DFT results

| compound | symmetry | system | theory | result |
|---|---|---|---|---|
| CaNi3ZnAl | P2/m, #10 | -0.5% uniaxial strain along [100] | PBEsol | average volume per atom 14.5 Å³/atom |
| Ta2Fe3Mn | R-3m, #166 | - | MACE-MPA-0 (machine-learned potential) | minimum optical phonon frequency ω_min at the Γ point (imaginary modes negative) 111.0 cm⁻¹ |